Simulation summary

Crystal & Space group & System & Theory & Remark & Result & experimental value \\
\hline
GeI2 & R-3m, No. 166 & free-standing 2D crystal, 3 layers & r2SCAN+rVV10 & - & reciprocal of the direction-averaged inverse hole effective mass 1.254 m_0 & - \\
PbSnS2 & P21/c & In substituting for Pb, 1 in 8 & SevenNet-l3i5 (machine-learned potential) & doubtful: it includes the strain energy of another functional's geometry & ΔE_sub 0.43 eV & - \\
Al4CuMo & P4/mmm, No. 123 & Co on the Cu site, 1 in 4 & r2SCAN & - & ΔE_sub 0.12 eV & - \\
Al2AsGe2PSr4 & Pm, No. 6 & - & PBEsol & - & volume per atom 28.2 A^3/atom & - \\
(10-10) CoPt surface & P-3m1, No. 164 & 4.6 Å film & HSE06 & - & calculated band gap Eg 0.00 eV & bulk CoPt (phase not stated): band gap = 0 eV (metallic, no gap) \\
Sc2Se & P63/mmc, No. 194 & - & MS0 & - & D(E) averaged from about 0.4 eV below to about 0.4 eV above EF 1.224 states/eV per atom & - \\
F8LiNaY2 & Cmcm, No. 63 & neutral native Li interstitial, 24-atom cell, from the pure elements & r2SCAN & doubtful: two programs disagree under PBEsol & ΔEf 1.25 eV & - \\
(110) Cl6Cs2MnTl surface & Fm-3m, No. 225 & 14.9 Å film & r2SCAN & - & total magnetic moment per atom 0.40 Bohr magnetons per atom & - \\
(110) BaN3W surface & C2/m, No. 12 & 14.9 Å film & r2SCAN+SOC & doubtful: it includes the strain energy of another functional's geometry & surface energy σ 0.65 J m⁻² & - \\
Cr3Si-type PtTi3 & - & Mo on the Pt site, 1 in 8 & PET-OMAD-S (machine-learned potential) & - & ΔE_sub 2.66 eV & - \\
Cu2MnGaSe4 & I-42m & - & HSE06 & - & maximum site-projected spin moment 4.311 μB & - \\
IrNiO4 & - & (010) surface slab, about 12 Å thick ({110} on the underlying tetragonal axes), with C for the outermost O & PBEsol+DMFT & - & calculated band gap Eg 0.00 eV & - \\